With LC-ωPBE-D3(BJ)/SMD//B3LYP-D4, we obtain for the cleavage of the W–O bond by H$_2$SO$_4$ in water for the WO$_2$(OH)-OWO$_2$OH cluster model of WO$_3$ (3 extra explicit H2O, [preassociated etchant] = 1 M, via initial coordination of the entering group to the metal) (remark: this method missed its lab check; the change with temperature is unreliable; the metal has fewer neighbors than in many solids, so may react far more easily than its film; the metal may hold too few waters; ωB97M-V's barriers on metals are below measured ones; forms with a further bridge, which can be much lower, were left out) a lg(k/s⁻¹) per bond from Eyring theory at 80 °C and c(preassociated etchant) = 1 mol/L of 7.2 and a lg(k/s⁻¹) per bond from Eyring theory at 160 °C and c(preassociated etchant) = 1 mol/L of 8.3.
With DLPNO-CCSD(T)/CBS//B3LYP-D4 plus ωB97M-V/SMD solvation, we obtain for H$_3$O⁺-mediated hydrolysis of the Si–O bond of Si(OH)$_3$-OH in water (without additional explicit water molecules, etchant 1 mol L⁻¹, associative route) (remark: this method missed its lab check; the change with temperature is unreliable; with so few waters the barrier may be far off) a lg(k/s⁻¹) per bond from Eyring theory at 80 °C and c(etchant) = 1 mol/L of 4.9 and a lg(k/s⁻¹) per bond from Eyring theory at 160 °C and c(etchant) = 1 mol/L of 5.5.
Calculations on the aqueous reaction Hf(OSiH$_3$)$_2$(OH)-OSiH$_3$ + HCl (Hf–O cleavage, Hf silicate cluster model) (3 extra explicit H2O, [preassociated etchant] = 1 M, via initial coordination of the entering group to the metal) with LC-ωPBE-D3(BJ)/SMD//B3LYP-D4 (remark: this method missed its lab check; the change with temperature is unreliable; the metal has fewer neighbors than in many solids, so may react far more easily than its film; the metal may hold too few waters; ωB97M-V's barriers on metals are below measured ones; forms with a further bridge, which can be much lower, were left out) yield a lg(k/s⁻¹) per bond from Eyring theory at 80 °C and c(preassociated etchant) = 1 mol/L of 2.8.
Calculations on the oxidation by aqueous H$_2$O$_2$ of the Si–Si bond in silicon modeled as a Si(SiH$_3$)F$_2$–SiH$_3$ cluster (4 extra explicit H2O, [etchant] = 1 M, multistep oxidation pathway) with ωB97M-V/C-PCM//B3LYP-D4 (remark: this method missed its lab check; the change with temperature is unreliable) yield a lg(k/s⁻¹) per bond from Eyring theory at 80 °C and c(etchant) = 1 mol/L of 1.5.